Calculated properties

* SiH$_4$ adsorbed on the silicon-terminated (112) face of tetragonal WSi$_2$ already covered with 14.5 oxygen atoms per square nanometer, 1.24 nm² cell: optB88-vdW//rev-vdW-DF2 (remark: the same calculation in rev-vdW-DF2 missed its lab check on clean surfaces; the surface itself rearranges; the layer has a lower arrangement that the search missed; may include a further rebuilding of the surface) binding energy to the surface (negative if bound) -0.43 eV
* near-surface N out-diffusion in Ru(10$\bar{1}$0), the most weakly bound atom of an adsorbed layer of 10.1 N atoms/nm² (7 per cell), with the others left on the surface, from its most stable site up to 2.15 Å deep to that on the surface: BEEF-vdW on rescaled rev-vdW-DF2 geometries (remark: not checked against measurements; metastable, as a structure with another adatom moved lies lower; the saddle leads to a state with another adatom moved) zero-point-exclusive overall barrier height 0.33 eV
* fluorinated monoclinic HfO2(001), with 7.6 bridging F per nm², C atom (bonded to 4 F) of intact adsorbed CF4, coverage 0.95 per nm²: r²SCAN ΔSCF on r²SCAN+rVV10 geometries (remark: not checked against measurements; one of several forms of this termination; the surface is metastable, as it has a lower form) XPS chemical shift of C 1s vs. C bonded to 4 F in CF$_4$(g) -0.32 eV, ΔBE_initial(C 1s) vs. C bonded to 4 F in CF$_4$(g) 0.90 eV, screening contribution to the C 1s binding energy shift with respect to C bound to 4 F atoms in gaseous CF$_4$ -1.22 eV
* HfZrO4 (space group P21), Re on Hf's site, an ordered alloy, with the pure elements as reservoirs: HSE06 (remark: an unsure finite-size correction; a hybrid suits this metal reservoir poorly; not checked against measurements) E$_{form}$ at the VBM (q = -5) 31.79 eV
* titanium-doped HfO$_2$, antipolar orthorhombic phase (Pbca), dopant concentration 12.5% of cation sites, clamped to the polar phase's (111) plane at 0% biaxial strain, in its own lowest orientation, one quasi-random Hf28Ti4O64 cell: r²SCAN+rVV10 average Bader charge per Ti atom 2.36 e, average Bader charge per Hf atom 2.73 e, average Bader charge per O atom -1.34 e
* bimolecular gas-phase exchange Rh(CH$_2$CHCH$_2$)(CO)$_2$ + Ga(CH$_3$)$_3$ → Rh(CH$_3$)(CO)$_2$ + Ga(CH$_2$CHCH$_2$)(CH$_3$)$_2$: ωB97X-D3(BJ) entropy of reaction at 298 K and 1 bar 35.9 J/(mol K), zero-point vibrational energy contribution to the heat of reaction -3.3 kJ mol⁻¹
* Ta$_4$N$_5$ (space group I4/m), O$_{i}$ diffusion, in the slowest direction, within the (001) plane: RPBE + harmonic transition-state theory on rescaled r²SCAN geometries and vibrations (remark: not checked against measurements; most of the impurity would be trapped at vacancies, so a measured diffusivity would be lower) log10 diffusivity (m²/s, T = 100 °C) -36.8, log10 diffusivity (m²/s, T = 400 °C) -23.2, log10 diffusivity (m²/s, T = 800 °C) -16.9, diffusion E$_a$ (local Arrhenius slope, 400 °C) 2.26 eV, log₁₀[D₀/(m² s⁻¹)] at 400 °C -6.2
* reaction IrCl3* + H* → IrCl2* + HCl* on Si-terminated IrSi(011) (axes b < a < c) precovered with 12.7 H per nm², 1.57 nm² cell: harmonic transition-state theory on RPBE//rev-vdW-DF2 (remark: it may split as it lands; the layer rearranges into a higher form than its reference, and a lower one may exist; a lower path may have been missed; may be too fast, as any rise to the separated fragments isn't counted) common logarithm of the rate constant of the forward reaction in s⁻¹ per site, at 200 °C and unit coverages 5.2, common logarithm of the rate constant of the forward reaction in s⁻¹ per site, at 300 °C and unit coverages 6.7, common logarithm of the rate constant of the forward reaction in s⁻¹ per site, at 400 °C and unit coverages 7.8
* amorphous InGaZnO4 of low density (5.24 g/cm³), In atom (neighbours O at 2.07, 2.08, 2.09, 2.24 and 2.25 Å; nearest metal Zn at 3.13 Å; 4.28 Å from the defect) at an O vacancy holding one H (charge 0; as H on metal; the missing O was bonded to 2 In and 2 Zn; nearest metals In at 2.0 Å, Zn at 2.2 Å, Zn at 2.2 Å, In at 2.2 Å and Ga at 2.7 Å): LAK on r²SCAN geometries (remark: a learned potential made the glass; it may ionize in a larger cell; this form is never the stable one in HSE06) s-orbital spin population in the atom's PAW sphere 0.005 electrons, p-orbital spin population in the atom's PAW sphere 0.004 electrons, d-orbital spin population in the atom's PAW sphere 0.001 electrons
* anatase TiO$_2$(001) with a terminal hydroxyl coverage of 4.7 OH/nm², reaction O-Ti(OiPr)3* → O-Ti(OH)(OiPr)2* + MeCH=CH2 (alkene elimination; following O-H* + Ti(OiPr)4 → O-Ti(OiPr)3* + iPrOH; the grafted Ti is bonded to one O and one OH of the surface), 1.28 nm² cell: transition-state theory on RPBE//r²SCAN+rVV10 (remark: not checked against measurements; the forward barrier counts from a state in which a bond has already changed) log10 k$_{int}$ (k$_{int}$ in s⁻¹, from an intermediate) at 100 °C -9.6, log10 k$_{int}$ (k$_{int}$ in s⁻¹, from an intermediate) at 200 °C -4.7, log10 k$_{int}$ (k$_{int}$ in s⁻¹, from an intermediate) at 300 °C -1.6, log10 k$_{int}$ (k$_{int}$ in s⁻¹, from an intermediate) at 400 °C 0.7
* α-cristobalite SiO$_2$(101) with single silanols (one OH per surface Si) at 4.9 per nm², reaction O-VO(OiPr)2* + H2O → O-V(OH)2(OiPr)2* (addition across a double bond; following O-H* + VO(OiPr)3 → O-VO(OiPr)2* + iPrOH; the grafted V is bonded to one O of the surface), 1.63 nm² cell: RPBE//r²SCAN+rVV10 (remark: not checked against measurements) adsorption energy before reaction, E(adsorbed) − E(separated) -0.38 eV, product energy referenced to the separated reactants 0.81 eV, reaction energy relative to the separated reactants, product at the best site found 0.93 eV
* hexagonal boron nitride, hydrogen interstitial defect next to magnesium substituting for boron, at the measured lattice, charge -1, spin 1/2, about Cs symmetry, nucleus: N with 1 H at 1.02 Å, 2 B at 1.44 Å and 1 Mg at 2.17 Å, 3.69 Å from the atom with the most spin: HSE06 (remark: this charge is never the stable one) nitrogen-14 hyperfine interaction tensor eigenvalue closest to zero 6.90 MHz, nitrogen-14 hyperfine interaction tensor eigenvalue with the middle absolute value 6.91 MHz, principal ¹⁴N hyperfine coupling constant of largest magnitude 11.4 MHz, core polarisation term of the ¹⁴N isotropic HFCC -1.21 MHz